Calculated properties

compound; symmetry; functional; result
CaAuF4; I4/mcm; HSE; calculated band gap 3.09 eV
LaHoH2I4; P-6m2; r²SCAN+rVV10; "nearest neighbours (Ho–H) 2.36 Å; nearest neighbours (La–H) 2.36 Å; nearest neighbours (Ho–I) 3.13 Å; nearest neighbours (La–I) 3.25 Å"
PrTbYb2S6; P2_1/m; r²SCAN+rVV10; "nearest neighbours (Yb–S) 2.63 Å; nearest neighbours (Tb–S) 2.70 Å; nearest neighbours (Pr–S) 2.92 Å"
C10H16MnO9S; P21; r²SCAN+rVV10; "electrons per atom (filled shells, O 2p) 4.8; band centre from the valence band top (filled shells, O 2p) -5.32 eV; electrons per atom (filled shells, S 3p) 3.9; band centre from the valence band top (filled shells, S 3p) -3.45 eV"
K2Pb(SeO3)2; R-3m; r²SCAN shifted to the HSE06 gap; "refractive index at long wavelengths 1.84; electronic permittivity 3.37; refractive index at 589 nm 1.88; birefringence at long wavelengths 0.123; birefringence at 589 nm 0.134; Abbe number 29"
lanthanum metaphosphate; C222_1; r²SCAN; "field gradient Vzz (La) 9.88 ×10²¹ V/m²; field gradient's asymmetry (La) 0.98; quadrupole coupling size (La) 49.2 MHz; highest NQR line (La) 9.46 MHz"
Cs2LiFe(CN)6; Fm-3m; r²SCAN; "nearest neighbours (C–N) 1.16 Å; nearest neighbours (Fe–C) 1.91 Å; nearest neighbours (Li–N) 2.19 Å; nearest neighbours (Cs–N) 3.75 Å"
CsMg3ZnAs3; Pmm2; r²SCAN+rVV10; "energy above hull 6 meV/atom; cohesive energy 2.86 eV/atom; density 4.04 g/cm³"
BaZn2; Imma; r²SCAN; "mean Bader basin volume (Ba) 28.3 Å³; mean Bader basin volume (Zn) 24.5 Å³"
Ta8O13(SO4)8; R-3; r²SCAN; "mean Bader basin volume (Ta) 9.2 Å³; mean Bader basin volume (S) 3.5 Å³; mean Bader basin volume (O) 15.5 Å³"
KV2TeO8; C2/m; r²SCAN; states at the Fermi level 0.20 per eV per atom
Ag3WBr2Cl6; C2/m; r²SCAN+U+rVV10; "magnetisation 0.039 T; spin polarisation at Fermi level 100 %"
LaPtGa6; P4/mmm; r²SCAN; "field gradient Vzz (La) 5.16 ×10²¹ V/m²; field gradient's asymmetry (La) 0.00; quadrupole coupling size (La) 25.7 MHz; highest NQR line (La) 5.51 MHz"
Ba3Ca2Mg3; Immm; r²SCAN; bulk modulus 16 GPa
TiFe4Ir; F-43m; r²SCAN; "nearest neighbours (Fe–Fe) 2.38 Å; nearest neighbours (Fe–Ir) 2.80 Å; nearest neighbours (Ti–Fe) 2.80 Å"
Zr6Pd5Zn; P-1; r²SCAN; "mean Bader charge (Zr) 1.41 e; mean Bader charge (Pd) -1.53 e; mean Bader charge (Zn) -0.82 e"
Li2Nb(PO4)2; Pnnm; HSE; sizes of the largest moments within atomic spheres (Nb) 0.49 μB
Rb3KNp2Se6; C2/m; r²SCAN+rVV10; volume 32.5 Å³ per atom
K3CrNp3S8; R-3m; r²SCAN+rVV10; "magnetisation 0.41 T; spin polarisation at Fermi level 100 %"
K2UPuO6; Fm-3m; r²SCAN+U; "electrons per atom (filled shells, Pu 6d) 1.4; band centre from the valence band top (filled shells, Pu 6d) -3.44 eV; electrons per atom (filled shells, Pu 5f) 4.8; band centre from the valence band top (filled shells, Pu 5f) -1.39 eV; electrons per atom (filled shells, O 2p) 4.7; band centre from the valence band top (filled shells, O 2p) -2.68 eV"
Fe4B3; Pnma; r²SCAN; states at the Fermi level 0.42 per eV per atom
Zr6Ir5Pd; P2/m; r²SCAN; states at the Fermi level 0.66 per eV per atom
MgZnO2; I-42d; r²SCAN; "gap slope with pressure 23.6 meV/GPa; calculated gap slope with log volume -3.23 eV; calculated least direct gap slope with log volume -3.23 eV; hydrostatic bulk modulus 137 GPa"
La6RhIr2; C2/c; r²SCAN; "mean Bader basin volume (La) 32.6 Å³; mean Bader basin volume (Rh) 33.6 Å³; mean Bader basin volume (Ir) 34.6 Å³"
C6H14N4; C2/c; HSE; calculated band gap 4.22 eV
V4O9; Pnma; r²SCAN+U; magnetic moment 0.15 μB per atom
CsSc(SeO3)2; Pnma; r²SCAN; formation energy -1.89 eV per atom
SbSF; Pnma; r²SCAN+rVV10; "mean Bader charge (Sb) 1.61 e; mean Bader charge (S) -0.83 e; mean Bader charge (F) -0.79 e"
K3InP2; Ibam; r²SCAN+rVV10 shifted to the HSE06 gap; "calculated onset above band gap 0.16 eV; onset of direct absorption at 10 per μm 2.46 eV; direct absorption at 589 nm 5.3 per μm; efficiency of an ideal solar cell 0.5 μm thick by direct absorption 25.1 %"
Ac3MnAlS7; P6_3; r²SCAN; mean spins with what they induce (Mn) 4.93 μB
CaLaSbTe; R3m; r²SCAN+rVV10; "band centre from the valence band top (filled shells, Sb 5p) -1.11 eV; electrons per atom (filled shells, Te 5s) 1.7; band centre from the valence band top (filled shells, Te 5s) -10.81 eV; electrons per atom (filled shells, Te 5p) 4.9; band centre from the valence band top (filled shells, Te 5p) -2.47 eV"
C6H16Cu2F4N2O6P2; P2_1/c; r²SCAN+rVV10; "electrons per atom (filled shells, N 2p) 3.9; band centre from the valence band top (filled shells, N 2p) -7.10 eV; electrons per atom (filled shells, H 1s) 0.6; band centre from the valence band top (filled shells, H 1s) -5.67 eV; electrons per atom (filled shells, Cu 3d) 9.2; band centre from the valence band top (filled shells, Cu 3d) -1.64 eV"